{"compound": "tetragonal La1 Mg1 Si2", "space_group": "I41/amd, No. 141", "system": "r²SCAN geometry", "method": "r2SCAN with spin–orbit coupling + Boltzmann transport with a constant mean free path", "remark": "the same calculation in r2SCAN missed its lab check; so anisotropic that a polycrystal's value can lie far from the mean", "single-band carrier concentration at 295 K from the absolute value of the mean RH [×10²² cm⁻³]": 2.34, "μH(295 K) per nm of mean free path [cm²/(V s)]": 0.802}
{"compound": "Si(100)-(2×1), with one OH and one H on each dimer, and every OH on the same side of the row", "system": "N atom (in C12H33HfN4; bonded to 2 C and Hf; accepting an H bond from O; one of 3 alike) of reacted Hf(NEtMe)4 (turned into C12H33HfN4 (with H from the slab, on O)), coverage 0.42 per nm²", "method": "r2SCAN+rVV10", "remark": "other products may be lower", "N-C bond distance [Å]": 1.46, "N-Hf bond distance [Å]": 2.12, "r(H···A) as hydrogen-bond acceptor from O–H [Å]": 1.74, "height along the surface normal, measured from the adsorbate-free slab's topmost heavy atom [Å]": 2.1}
{"compound": "quartz (silicon dioxide)", "space_group": "P3221, No. 154", "system": "O-site C (CO), charge-state-specific ground-state geometry", "method": "hybrid DFT (HSE06)", "remark": "the supercell may bias an open shell's anisotropy; not checked against measurements", "change in defect formation energy at -1.5% volumetric strain under hydrostatic deformation, charge state 0 [meV]": 39, "change in defect formation energy at +1.5% volumetric strain under hydrostatic deformation, charge state 0 [meV]": -38, "strain-induced shift in formation energy under -2% in-plane biaxial strain on (001), charge state q = 0 [meV]": 95, "strain-induced shift in formation energy under +2% in-plane biaxial strain on (001), charge state q = 0 [meV]": -96, "formation enthalpy change of the defect in charge state 0 with uniaxial loading along [100] to -1% strain, preferred orientation [meV]": 8, "formation enthalpy change of the defect in charge state 0 with uniaxial loading along [100] to +1% strain, preferred orientation [meV]": -51}
{"compound": "amorphous In-Ga-Zn oxide (In:Ga:Zn = 3:2:1)", "system": "O atom (bonded to 3 In and 1 Ga; 3.38 Å from the defect) at an O vacancy holding one H (charge +1; as H on metal; the missing O was bonded to 2 In and 2 Ga; nearest metals In at 2.0 Å, Ga at 2.3 Å, In at 2.3 Å, Ga at 2.4 Å and In at 2.9 Å)", "method": "LAK on r2SCAN geometries", "remark": "such values missed their lab check; a learned potential made the glass; the sign means little, as η is near 1", "C_Q (e²qQ/h) of ¹⁷O [MHz]": -2.72}
{"compound": "amorphous In-Zn oxide (In:Zn = 1:1)", "system": "11 non-hydroxyl O atoms (those within 4 Å of the defect) at interstitial H (charge +1; as a hydroxyl; nearest metals Zn at 2.5 Å, In at 2.6 Å, In at 2.6 Å, Zn at 2.6 Å and Zn at 2.9 Å)", "method": "DFT (r2SCAN)", "remark": "not checked against measurements; a learned potential made the glass; includes a lasting rearrangement of the glass; without the cell's charged background, about 0.2 eV higher per unit of positive charge", "initial-state ⟨EB(defect) − EB(no defect)⟩ for the O 1s level of the same atoms [eV]": -0.01}
{"compound": "reaction CO* → C* + O* on Si-terminated hexagonal MoSi2(10-11)", "method": "harmonic transition-state theory on r2SCAN+rVV10//rev-vdW-DF2", "remark": "the same calculation in rev-vdW-DF2 missed its lab check on barriers", "log10 of the forward rate constant in s⁻¹ at 200 °C": 0.7, "log10 of the forward rate constant in s⁻¹ at 300 °C": 2.6, "log10 of the forward rate constant in s⁻¹ at 400 °C": 4.0, "300 °C reverse rate constant per site at unit coverages, log10(k/s⁻¹)": -5.5, "log10 of the reactive sticking coefficient at 300 °C": -1.1}
{"compound": "tetragonal hafnium orthosilicate", "space_group": "I41/amd, No. 141", "system": "Hf vacancy defect (VHf), charge -3, spin 1/2, about Cs symmetry, nucleus: Si with 4 O at 1.60 to 1.69 Å, 1.69 Å from the atom with the most spin", "method": "PBEsol on HSE06 geometries", "remark": "this charge is never the stable one", "N↑ − N↓ in the atom's Voronoi cell [electrons]": -0.004}
{"compound": "elementary step MoO(NH3)Cl3* → MoO(HCl)(NH2)Cl2* on β-Mo2N(001) with Mo/N termination", "method": "harmonic transition-state theory on RPBE//rev-vdW-DF2", "log10 of the forward rate constant in s⁻¹ at 200 °C": -0.7, "log10 of the forward rate constant in s⁻¹ at 300 °C": 1.6, "log10 of the forward rate constant in s⁻¹ at 400 °C": 3.1, "log10(k_rev/s⁻¹) at 300 °C": 9.6}
{"compound": "orthorhombic zirconium disilicide", "space_group": "Cmcm, No. 63", "system": "Si-site Cu (CuSi), Si site, Wyckoff 4c, nearest neighbor Si, dNN = 2.39 Å", "method": "DFT (r2SCAN)", "relaxation volume in a 216-site supercell [Å3]": 0.0, "minimum interatomic distance between the defect atom and Si [Å]": 2.27, "Bader charge of the Cu defect atom [e]": -0.83}
{"compound": "Ti(HBr)(NH)Br3* formation from Ti(NH2)Br4* on N/Ti-terminated TiN(100)", "method": "harmonic transition-state theory on optB88-vdW//rev-vdW-DF2", "remark": "the same calculation in rev-vdW-DF2 missed its lab check on barriers", "log10 of the forward rate constant in s⁻¹ at 200 °C": 0.9, "log10 of the forward rate constant in s⁻¹ at 300 °C": 3.2, "log10 of the forward rate constant in s⁻¹ at 400 °C": 4.8, "log10(k_rev/s⁻¹) at 300 °C": 11.6}
{"compound": "layered hexagonal Al0.75Sc0.25N alloyed with In (2.08% of the cation sublattice), flat layers imposed", "system": "fully relaxed Al35Sc12InN48 supercell, one special quasi-random structure", "method": "DFT (LDA)", "remark": "not checked against measurements", "ΔE relative to wurtzite [meV per formula unit]": 79.7}
{"compound": "Ru(CO)2 adsorbed on Ru(0001) precovered with 11.8 O per nm²", "system": "1.02 nm² cell", "method": "r2SCAN+rVV10//rev-vdW-DF2", "remark": "the same calculation in rev-vdW-DF2 missed its lab check on clean surfaces", "E_f (vs. Ru(s), CH4(g), H2O(g), H2(g)) [eV]": 4.45, "change in adsorption energy relative to the clean surface (positive = weaker binding) [eV]": 1.42}
{"compound": "Si–O bond cleavage in Si(OSiH3)3-OH (SiO2 cluster model) by HF with H3PO4 in aqueous solution", "system": "3 additional explicit water molecules, 1 M preassociated etchant, associative pathway", "method": "r2SCAN-D4/SMD//B3LYP-D4", "remark": "this method missed its lab check; the change with temperature is unreliable", "log10 of the pseudo-first-order Eyring rate constant per bond in s⁻¹ at 80 °C and 1 mol/L preassociated etchant": 4.1, "log10 of the pseudo-first-order Eyring rate constant per bond in s⁻¹ at 160 °C and 1 mol/L preassociated etchant": 3.7}
{"compound": "gaseous BMeBr", "system": "name: bromo(methyl)boron", "method": "PBE0-D3(BJ)//ωB97X-D3(BJ)", "remark": "not checked against measurements", "vertical ionization energy [eV]": 8.02, "electron affinity (vertical) [eV]": 0.18, "AEA [eV]": 0.62, "vertical detachment energy of the anion [eV]": 1.30}
{"compound": "amorphous mixed oxide of indium, gallium and zinc in the atomic proportions 2:1:1", "system": "O atom (neighbours Ga at 1.84 Å (which has 3 O), In at 2.13 Å (6 O), In at 2.15 Å (6 O); 3.07 Å from the defect) at an O vacancy (charge 0; the missing O was bonded to 1 In, 1 Ga and 1 Zn; nearest metals Zn at 1.5 Å, Ga at 1.7 Å, In at 2.1 Å, Ga at 2.9 Å and Zn at 3.5 Å)", "method": "r2SCAN ΔSCF", "remark": "not checked against measurements; a learned potential made the glass", "ΔEB(O 1s) with respect to the pristine-film O average [eV]": -0.25}
{"compound": "substitutional Hg on the Pd site in amorphous Pd78Cu6Si16", "system": "sample mean, one value per site", "method": "DFT (r2SCAN)", "remark": "not checked against measurements; a learned potential made the glass; only 2 sites gave a value; sites were chosen for an easy hop of the host's atom", "migration barrier into a neighboring Pd vacancy [eV]": 0.24}
{"compound": "amorphous mixed oxide of indium, gallium and zinc in the atomic proportions 2:1:2", "system": "Zn atom (neighbours O at 1.97, 2.03, 2.03 and 2.09 Å; nearest metal In at 2.90 Å; 2.15 Å from the defect) at an O vacancy (charge +2; the missing O was bonded to 1 Ga and 3 Zn; nearest metals Ga at 2.1 Å, Zn at 2.2 Å, Zn at 2.3 Å, Zn at 2.7 Å and Zn at 3.2 Å)", "method": "HSE06 on r2SCAN geometries", "remark": "such values missed their lab check; a learned potential made the glass; includes a lasting rearrangement of the glass", "⁶⁷Zn quadrupolar coupling constant C_Q [MHz]": -18.4, "quadrupolar asymmetry parameter ηQ": 0.78}
{"compound": "monoclinic (P21/c) Hf0.5Zr0.5O2 with Gd on 6.25% of the cation sites, Ce on 3.12% of the cation sites and compensating vacancies on 1.56% of the O sites", "system": "stress-free, one quasi-random Zr15Hf14Gd2CeO63 cell", "method": "hybrid DFT (HSE06)", "mean static dielectric constant at fixed strain": 18.5, "minimum principal static dielectric constant (clamped, constant strain)": 16.1, "intermediate principal clamped static permittivity ε^S": 18.8, "highest principal component of the static clamped-strain permittivity": 20.6}
{"compound": "pseudomorphic Ti on Ag(110)", "system": "2 monolayers", "method": "r2SCAN+rVV10", "work function, φ [eV]": 3.34, "shortest bond from the contact layer to a substrate Ag atom [Å]": 2.89, "average Bader charge of the first-layer atoms [e]": 0.55, "top-layer spin magnetic moment per atom (Hirshfeld, absolute value) [Bohr magnetons]": 0.96, "εd − EF (top layer) [eV]": 1.22}
{"compound": "one N atom replacing one O atom in amorphous In-Ga-Zn oxide (In:Ga:Zn atomic ratio 1:2:1)", "method": "hybrid DFT (HSE06)", "remark": "a learned potential made the glass; not checked against measurements, and a related check on crystals missed; a single hole may be bound too weakly", "standard deviation of the (+1/0) charge transition level over sites [eV]": 0.55, "standard deviation of the (0/-1) charge transition level over sites [eV]": 0.38, "intersite standard deviation of the height of the (+1/0) level above the top of the valence band [eV]": 0.54, "intersite standard deviation of the height of the (0/-1) level above the top of the valence band [eV]": 0.40}
{"compound": "decomposition of adsorbed NH2NH to adsorbed NH2 and adsorbed NH on the Rh(211) surface", "method": "optB88-vdW//rev-vdW-DF2", "remark": "the same calculation in rev-vdW-DF2 missed its lab check", "Ea from the adsorbed reactant [eV]": 0.58}
{"compound": "rearranged amorphous Si3N4 with F and NH", "system": "one impact of a neutral 25 eV Ar atom, incident along the normal, aimed at a point 0.1 Å from the middle of the widest gap between the top atoms, on a line that passes 0.24 Å from H 1.7 Å below the top and 0.37 Å from N 2.5 Å below the top, slab at 0 K, depths below the host's highest atom, negative above it", "method": "r2SCAN molecular dynamics", "remark": "the total energy wasn't well conserved; one trajectory, not a mean; a learned potential made the glass", "kinetic energy (KE) of the substrate atoms at a simulation time of 1.2 fs [eV]": 0.00, "kinetic energy (KE) of the substrate atoms at a simulation time of 7.1 fs [eV]": 0.00, "kinetic energy (KE) of the substrate atoms at a simulation time of 13 fs [eV]": 0.06, "kinetic energy (KE) of the substrate atoms at a simulation time of 19.7 fs [eV]": 2.29, "kinetic energy (KE) of the substrate atoms at a simulation time of 24.3 fs [eV]": 5.97, "kinetic energy (KE) of the substrate atoms at a simulation time of 27.8 fs [eV]": 10.01}
{"compound": "NH3 on Si-terminated NiSi2(111)", "method": "r2SCAN+rVV10//rev-vdW-DF2", "remark": "the same calculation in rev-vdW-DF2 missed its lab check", "adsorption energy, with more negative values meaning stronger binding [eV]": -0.95}
{"compound": "gas-phase reaction Ag(OtBu) → Ag(OH) + Me2C=CH2", "method": "CCSD(T)//PBE0-D3(BJ)", "remark": "not checked against measurements", "ΔrH(298 K) [kJ/mol]": 68.5}
{"compound": "4H-SiC", "space_group": "P63mc", "system": "Co on Si's site, 4H polytype, charge -2, spin 3/2, on the hexagonal site of Si, about C3v symmetry, nucleus: Si with 4 C at 1.83 to 1.90 Å, 3.07 Å from the atom with the most spin, mean of 3 alike", "method": "DD-PBE0 on HSE06 geometries", "N↑ − N↓ in the atom's Voronoi cell [electrons]": 0.017}
{"compound": "cubic purple gold", "space_group": "Fm-3m, No. 225", "system": "cubic fluorite phase, [100] tensile loading, zero lateral and shear stresses", "method": "DFT (r2SCAN)", "transverse strain perpendicular to the loading direction and to [010] at 1% tensile strain [%]": -0.4, "transverse strain perpendicular to the loading direction and to [010] at 2.5% tensile strain [%]": -1.0, "transverse strain perpendicular to the loading direction and to [010] at 5% tensile strain [%]": -1.9, "transverse strain perpendicular to the loading direction and to [010] at 7.5% tensile strain [%]": -2.8, "transverse strain perpendicular to the loading direction and to [010] at 10% tensile strain [%]": -3.7, "transverse strain perpendicular to the loading direction and to [010] at 12.5% tensile strain [%]": -4.4}
{"compound": "amorphous mixed oxide of indium, gallium and zinc in the atomic proportions 5:1:3", "system": "O atom (bonded to 3 In and 1 Ga at 1.85 to 2.41 Å), defect-free, melt-quenched sample 4", "method": "LAK on r2SCAN geometries", "remark": "such values missed their lab check; a learned potential made the glass", "C_Q (e²qQ/h) of ¹⁷O [MHz]": -2.56}
{"compound": "rutile polymorph of TiO2", "system": "(111) film at -3% biaxial strain, space group Cm, the ideal rutile cell's axes a ≤ b", "method": "DFT (LDA)", "remark": "not checked against measurements; functionals disagree on how polar it is; the cell is polar, so this may be a frozen ferroelectric's response; undoped rutile TiO2 comes out much too soft", "ionic polarization calculated from formal charges [μC/cm²]": 4.4}
{"compound": "the gas-phase dissociation MoMeF4⁻ → MoMeF3 + F⁻", "method": "ωB97M-V//ωB97X-D3(BJ)", "remark": "not checked against measurements", "0 K dissociation energy [eV]": 3.55}
{"compound": "orthorhombic ordered Hf0.5Zr0.5O2", "space_group": "Cmmm, No. 65", "system": "W interstitial defect (W_i)", "method": "DD-RSH-CAM", "remark": "a lower state may be missing; this method missed its lab check on levels", "ZPL (e⁻ capture at q = +5) [eV]": 3.27, "lattice relaxation energy for electron capture by the +5 charge state [eV]": 1.09, "mean phonon energy of the q → q − 1 electron-capture transition with q = +5 [meV]": 84, "lower bound on the Huang–Rhys factor S for electron capture in charge state +5": 13.0, "classical NMP barrier (e⁻ capture, initial charge state +5) [eV]": 1.09, "free-to-bound emission peak (radiative electron capture, initial q = +5) [eV]": 2.18}
{"compound": "bare monoclinic HfO2(001)", "system": "surface Hf atom (bonded to 4 O, and to S of the adsorbate; 0.8 Å below the adsorbate-free surface's top heavy atom) beside reacted H2S (split into SH (on Hf) and H (on O)), coverage 0.95 per nm²", "method": "PBEsol ΔSCF on r2SCAN+rVV10 geometries", "remark": "its lab check passed, but had no case like this; the surface is metastable, as it has a lower form; its calibration, in a metal, may not carry over; other products may be lower; less sure for a transition metal in a compound", "Hf 4f7/2 core-level binding energy (CLBE, from the surface's pre-adsorption vacuum level, aligned to one measured peak) [eV]": 21.58}
{"compound": "interstitial O in amorphous In-Ga-Zn oxide (In:Ga:Zn = 2:3:1)", "system": "at a site where it rests at charge 0 as a peroxide ion, with O bonded to In at 2.13 Å, In at 2.19 Å, and O bonded to Ga at 2.00 Å, Zn at 2.01 Å", "method": "DFT (r2SCAN)", "remark": "a learned potential made the glass; not checked against measurements, and a related check on crystals missed; a single hole may be bound too weakly; one site in one model", "(-1/0) level's depth below the conduction band minimum [eV]": 0.24, "(-2/-1) level's depth below the conduction band minimum [eV]": 1.20, "acceptor ionization energy (-1/0) [eV]": 1.32, "(-2/-1) level relative to the valence band maximum [eV]": 0.36}